compound & space group & system & theory & remark & result & experimental value \\
\hline
tetragonal CrRh$_5$ & P4/mmm, tetragonal & uniaxially strained by -1.2% along [100] & r²SCAN+rVV10 & - & D(E) averaged from about 0.2 eV below to about 0.2 eV above E$_F$ 1.078 states/eV per atom & - \\
tetragonal Fe$_4$AlSi$_3$ & P4/mmm, tetragonal & - & LAK & doubtful: the k-mesh, or the interpolation on it, may be too coarse & D(E) averaged from about 0.2 eV below to about 0.2 eV above E$_F$ 0.256 states/eV per atom & - \\
cubic MnRhCoGe & F$\bar{4}$3m, cubic & [111] axis strained by +2%, remaining dimensions unchanged & v2-sregTM & - & D(E) averaged from about 0.2 eV below to about 0.2 eV above E$_F$ 0.265 states/eV per atom; mean Fermi velocity ⟨v$_F$⟩ 6.242 10⁵ m/s; spin polarisation near the Fermi level 92.31 %; maximum local spin moment 3.373 Bohr magnetons & - \\
tetragonal ScAu$_6$Bi & P4/mmm, tetragonal & - & GGA-PBEsol & - & D(E) averaged from about 0.2 eV below to about 0.2 eV above E$_F$ 0.472 states/eV per atom & - \\
orthorhombic Hf$_2$Zr$_4$RuSn$_2$ & Amm2, orthorhombic & - & WC & - & D(E) averaged from about 0.2 eV below to about 0.2 eV above E$_F$ 1.041 states/eV per atom & - \\
cubic AgAl & P2$_1$3, cubic & - & r²SCAN & - & D(E) averaged from about 0.2 eV below to about 0.2 eV above E$_F$ 0.203 states/eV per atom & - \\
tetragonal SrAuZn$_2$Ga & I4mm, tetragonal & - & r²SCAN & - & D(E) averaged from about 0.2 eV below to about 0.2 eV above E$_F$ 0.450 states/eV per atom & - \\
trigonal SrCa$_3$Cu$_4$ & P3m1, trigonal & uniaxially strained by +1% along [1$\bar{1}$00] & GGA-PBEsol & - & D(E) averaged from about 0.2 eV below to about 0.2 eV above E$_F$ 0.542 states/eV per atom; total energy per atom referenced to zero strain 0.503 meV per atom; uniaxial stress (+ tensile, − compressive) 0.559 GPa & - \\
Cd5S2SeTe2 & I4mm & at 2 GPa & LAK & - & D(E) averaged from about 0.2 eV below to about 0.2 eV above E$_F$ 0.098 states/eV per atom & - \\
MoPt2 & Immm & +2% biaxial strain in the (010) plane, other dimensions held & r²SCAN+SOC & - & D(E) averaged from about 0.2 eV below to about 0.2 eV above E$_F$ 0.627 states/eV per atom; mean Fermi velocity ⟨v$_F$⟩ 4.890 10⁵ m/s & - \\
Sc3Te2Se2 & C2/m & - & GGA-PBEsol & - & D(E) averaged from about 0.2 eV below to about 0.2 eV above E$_F$ 0.322 states/eV per atom; VRH shear modulus G 36.37 GPa; Young's modulus E in the Hill approximation 89.56 GPa; isotropic Poisson ratio (VRH) 0.231; longitudinal acoustic velocity (polycrystalline average) 4.398 km s⁻¹; isotropic aggregate V$_S$ 2.601 km s⁻¹ & - \\
tetragonal La$_2$Li$_3$AlGa$_4$ & P$\bar{4}$m2, tetragonal & - & GGA-PBEsol & - & D(E) averaged from about 0.2 eV below to about 0.2 eV above E$_F$ 0.615 states/eV per atom & - \\
Heusler MnCo$_2$Si & - & ε$_{biax}$ = -2.4% in the (001) plane & PBEsol+SOC & - & D(E) averaged from about 0.2 eV below to about 0.2 eV above E$_F$ 0.362 states/eV per atom; maximum local spin moment 2.909 Bohr magnetons; maximum on-site orbital magnetic moment (absolute value) 0.026 Bohr magnetons & unstrained MnCo2Si (Heusler, Fm-3m): ordered moment 3.57 μB (for Mn) \\
NiAgCu6 & Pmm2 & +2% biaxial strain in the (010) plane & GGA-PBEsol & - & D(E) averaged from about 0.2 eV below to about 0.2 eV above E$_F$ 0.401 states/eV per atom; total energy per atom referenced to zero strain 8.714 meV per atom; mean in-plane stress σ$_∥$ (positive = tensile) 5.528 GPa & - \\
orthorhombic Ta$_3$Re$_4$Si & Pmmm, orthorhombic & - & LDA & - & D(E) averaged from about 0.2 eV below to about 0.2 eV above E$_F$ 0.525 states/eV per atom & - \\
SnHg2STe2 & P3m1 & - & rVV10 & - & D(E) averaged from about 0.2 eV below to about 0.2 eV above E$_F$ 0.070 states/eV per atom & - \\